manganese aluminum (space group Pm-3m, no. 221), +3% shear strain between [110] and [001] by DFT (LDA) -> magnetic moment 0.89 μB/atom
TiTa3Co8 (space group P-4m2, no. 115) by DFT-PBEsol -> magnetic moment 0.24 μB/atom
MnBi (space group P63/mmc), at 3 GPa by DFT-PBEsol -> magnetic moment 1.62 μB/atom [lab value: MnBi (low-temperature phase (LTP), P63/mmc) at ambient pressure: saturation moment per atom = 1.9 μB (low temperature, approximate, magnetometer)]
KFeTi2O6 (space group P4/mmm) by optB88-vdW -> magnetic moment 0.50 μB/atom
Na2FeO3 (space group Cmc21) by PW91 -> magnetic moment 0.00 μB/atom
VSn2S6 (space group P-3m1), +3% uniaxial strain along [0001], other dimensions held by DFT-HSE06 -> magnetic moment 0.11 μB/atom
Fe2InP (space group P2_1, no. 4), -2.4% biaxial strain in the (100) plane, other dimensions held by DFT-PBEsol -> magnetic moment 0.53 μB/atom
FePdPt2 (space group P4/mmm) by revTPSS (remark: not the ground state) -> magnetic moment 1.11 μB/atom
W2TiReS8 (space group P3m1, no. 156) by PBE+D3(BJ) -> magnetic moment 0.03 μB/atom
K3BiMn2O6 (space group Fddd, no. 70) by DFT-r2SCAN -> magnetic moment 0.00 μB/atom
CoTiF6 (space group Fm-3m), on the lattice of CoZrF6 by DFT-PBEsol -> magnetic moment 0.38 μB/atom
MnPtSb (space group P4/nmm) by DFT-PBEsol -> magnetic moment 1.24 μB/atom [lab value: MnPtSb (C1_b half-Heusler, F-43m): saturation moment per atom = 1.33 μB]
TiRuO4 (space group P21/c) by rSCAN -> magnetic moment 0.33 μB/atom
MnCoAl12 (space group Amm2, no. 38) by DFT-PBE -> magnetic moment 0.00 μB/atom
Mn2GaAl2Pb (space group P4mm, no. 99) by PW91 -> magnetic moment 0.71 μB/atom
Mn3Ru3Ge2 (space group Amm2, no. 38), on the lattice of Mn3Co3Ge2 by vdW-DF-cx -> magnetic moment 0.75 μB/atom